First-principles data

At the r2SCAN meta-GGA level, ordered Sn0.4375Ge0.125Si0.4375 (No. 3) shows a lattice parameter a of 5.956 Å, a unit-cell edge length b of 5.987 Å and a length of lattice vector c of 11.89 Å.